[r2SCAN+rVV10] Pt2FeTi (Fmmm, #69): average DOS within approximately ±0.4 eV of the Fermi level = 0.522 states/eV per atom, spin polarisation in the vicinity of the Fermi level = -29.39 %, maximum atom-resolved spin moment = 3.029 μB